First-principles data

monoclinic Cu5Au (P2/m, monoclinic) / N12 / D(E) averaged from about 0.4 eV below to about 0.4 eV above EF: 0.285 states/eV per atom
trigonal Ti5MoCN5 (P3m1, trigonal) / r2SCAN / D(E) averaged from about 0.4 eV below to about 0.4 eV above EF: 0.417 states/eV per atom
HfZr2Nb6Mo3 (Cmmm) / r2SCAN / D(E) averaged from about 0.4 eV below to about 0.4 eV above EF: 1.119 states/eV per atom / polycrystalline shear modulus in the Voigt-Reuss-Hill approximation: 43.10 GPa / Young's modulus E in the Hill approximation: 118.4 GPa / highest Gamma-point phonon wavenumber of the calculated cell: 228.3 1/cm / E_mix (ref. HfNb2Mo and ZrNb2Mo, both P4/mmm): 0.726 meV atom⁻¹ / ν (Hill average): 0.374
monoclinic RhCu2Sn (C2/m, monoclinic) / optPBE-vdW / D(E) averaged from about 0.4 eV below to about 0.4 eV above EF: 0.480 states/eV per atom
NiPt5Cu4Ga2 (C2/m) / LDA / D(E) averaged from about 0.4 eV below to about 0.4 eV above EF: 0.460 states/eV per atom
trigonal Zr3Ge2Sn (P3m1, trigonal) / PBEsol / D(E) averaged from about 0.4 eV below to about 0.4 eV above EF: 0.704 states/eV per atom
trigonal In2S (diindium sulfide) (P-3m1, trigonal) / r2SCAN (remark: doubtful) / D(E) averaged from about 0.4 eV below to about 0.4 eV above EF: 0.311 states/eV per atom
monoclinic SnCSi6 (Cm, monoclinic) / PBEsol / D(E) averaged from about 0.4 eV below to about 0.4 eV above EF: 0.185 states/eV per atom / highest Gamma-point phonon wavenumber of the calculated cell: 715.1 1/cm
orthorhombic ZrS (zirconium monosulfide) (Cmcm, orthorhombic) / PBEsol / D(E) averaged from about 0.4 eV below to about 0.4 eV above EF: 0.387 states/eV per atom / highest Gamma-point phonon wavenumber of the calculated cell: 342.3 1/cm
Hf3NbTa4Ge4 (Amm2) / r2SCAN / D(E) averaged from about 0.4 eV below to about 0.4 eV above EF: 0.352 states/eV per atom / highest Gamma-point phonon wavenumber of the calculated cell: 262.2 1/cm
tetragonal Sc4BiSb3Se4 (I4mm, tetragonal) / r2SCAN+SOC / D(E) averaged from about 0.4 eV below to about 0.4 eV above EF: 0.451 states/eV per atom
rhombohedral In5B2Sb3As4 (R3m, rhombohedral) / r2SCAN+SOC / D(E) averaged from about 0.4 eV below to about 0.4 eV above EF: 0.082 states/eV per atom